LiNb3O3(1 1 1) slab (No. 221)
functional: DFT (r2SCAN)
surface energy σ: 1.48 J/m²

TiP2 (No. 140)
functional: DFT (PBEsol)
D_calc: 4.17 g/cm³
density of states at the Fermi energy: 0.18 per eV per atom
experiment: TiP2 (phase not stated): density = 4.272 g/cm³ (X-ray)

SnSe, doped with 10^17.5 cm⁻³ Ag, grown at 700 °C with anion share 1
functional: VASP (PBEsol with hybrid band edges)
remark: in holes, at the solubility limit
base-10 logarithm of the doping limit per cm³: 19.91

TiNb4Sn2Si (No. 140), temperature: 1600
functional: PET-MAD, by classical dynamics at 300 K
linear thermal expansivity at 300 K by molecular dynamics using a universal machine-learned force field: 9.2 ppm/K

kyanite-type Al2GeO5 (No. 2)
functional: hybrid DFT (HSE06)
calculated energy band gap: 6.04 eV

BaHgO2 (R-3m), (11-20) surface
functional: r²SCAN+rVV10
surface energy σ: 0.53 J/m²

SrAgBi(10-11) slab (No. 194)
functional: r²SCAN+rVV10
E_vac − E_VBM: 2.92 eV

BaAu2Ge2 (I4/mmm)
functional: DFT (PBE)
magnetic moment: 0.00 Bohr magnetons per atom

BaCuAu(0001) slab (No. 194)
functional: r²SCAN+rVV10
vacuum work function: 2.14 eV

ScGaSeS2(0001) slab (No. 164)
functional: r²SCAN+rVV10
IE (semilocal DFT): 7.50 eV
E_vac − E_CBM (semilocal DFT): 5.92 eV

CeZr2Sb (No. 63)
functional: r²SCAN+rVV10
remark: the magnetic order is undecided
highest magnetic moment on any atom: 1.24 μB
spontaneous magnetization: 0.00 T
magnitude of the spin polarisation of the Fermi-level density of states: 0.0 %
FM stabilisation energy against the most favourable competing order: -1.1 meV per magnetic atom

Zr2ReTc (Fm-3m)
functional: r²SCAN+rVV10
magnetic moment: 0.00 Bohr magnetons per atom

Sm2PaPO4 (R-3m)
functional: DFT (r2SCAN)
remark: 4f levels left out
calculated energy band gap: 1.02 eV

Ti2CBi2 (No. 166)
functional: DFT-LDA
D_calc: 9.15 g/cm³
density of states at the Fermi energy: 0.51 per eV per atom

ThAu4Pb(2 1 1) slab (No. 216)
functional: DFT (r2SCAN)
surface energy σ: 0.80 J/m²

BaAu(2 1 1) slab (No. 221)
functional: DFT (PBE)
vacuum work function: 2.42 eV

K3TmV2O8 (P-3m1)
functional: hybrid DFT (HSE06)
remark: 4f levels left out
calculated direct band gap: 5.10 eV

Sr4TiTe2O12 (No. 83), ion: Cu, by: interstitial
functional: the learned potential PET-MAD (on structures that it relaxed and DFT didn't)
ML-potential diffusion barrier for interstitial Cu: 3.40 eV

Al2O3: α-Al2O3 with 3 H added, in charge state +1, structure 6cdb95
functional: our DFT code (PBEsol)
energy referenced to the starting point: -1.04 eV

Pd5GaP(0 0 1) slab (No. 123)
functional: DFT (r2SCAN)
surface energy σ: 1.42 J/m²

Ca6SnSbO2 (No. 225)
functional: DFT (r2SCAN)
D_calc: 3.85 g/cm³
cohesive energy (E_coh): 4.22 eV/atom
density of states at the Fermi energy: 0.303 per eV per atom

GdOBr (No. 166)
functional: r²SCAN+rVV10
exfoliation energy normalised by in-plane area: 13.9 meV/Å²

Zr2TlN (No. 194)
functional: r²SCAN+rVV10
magnetic moment: 0.00 Bohr magnetons per atom

As4XeKrO6 (F-43m)
functional: hybrid DFT (HSE06)
calculated direct band gap: 5.19 eV